With PBEsol, we obtain for Ir2Si (Fm-3m) a density of states within about 0.2 eV of the Fermi level of 0.831 states/eV per atom, a mean Fermi velocity of 6.438 10⁵ m/s, a shear modulus (Hill average) of 72.73 GPa, a Young's modulus (Hill average) of 200.6 GPa, an elastic constant C11 of 473.8 GPa and an elastic constant C12 of 177.9 GPa.
Calculations on rhombohedral Sc4PdNi3 (R-3m) with LDA yield a density of states within about 0.2 eV of the Fermi level of 0.693 states/eV per atom.